Compound; Symmetry; System; Theory; Remark; Result
Ir7Pt; Fmm2, #42; uniaxial [001] strain of +3%, laterally clamped; LDA; -; DOS within ~0.2 eV of E_F 1.376 states/eV per atom
PuGe3; Pm-3m, #221; -; PBEsol+SOC; not the ground state; "largest atomic spin magnetic moment 4.062 Bohr magnetons; largest single-atom μ_orb (magnitude) 1.937 Bohr magnetons"
Ti3Mo2Al; P4/mmm, #123; under 4 GPa pressure; r2SCAN; -; volumetric change -2.466 %
MoMg6; Fm-3m, #225; -; revTPSS; -; average volume per atom 21.9 Å^3/atom